* gaseous HfCl(OMe)3⁻, doublet, anion of: chlorotrimethoxohafnium: ωB97X-D3(BJ) (remark: the ion is at best metastable) net Hirshfeld charge on the Hf atom 0.48 e, net Hirshfeld charge on the Cl atom -0.39 e, charge on each OCH3 ligand (Hirshfeld) -0.37 e, Hirshfeld Nα − Nβ for the Hf atom 0.88, Hirshfeld Nα − Nβ for the Cl atom 0.03, spin population per OMe ligand (Hirshfeld) 0.03